DFT (PBEsol) gives WTi3C4 (space group R-3m) (-0.8% biaxial strain in the (10-10) plane) a DOS within ~0.2 eV of EF of 0.271 states/eV per atom, an E(ε) − E(0) of 2.622 meV atom⁻¹ and an average in-plane normal stress (+ tensile, − compressive) of -5.208 GPa.